| Formula | Case | Method | Rh-C distance in the transition state (breaking bond) [Å] | Magnitude of the transition state's imaginary frequency (rigid slab) [cm-1] | Net Bader charge on the adsorbate in the transition state [e] | Zero-point correction to the forward barrier [eV] |
|---|---|---|---|---|---|---|
| the reaction RhCp(CO)2* → RhCp(CO)* + CO* on Rh(111) precovered with 5.7 NH per nm² | 1.57 nm² cell | rev-vdW-DF2 | 2.66 | 139 | -0.32 | -0.02 |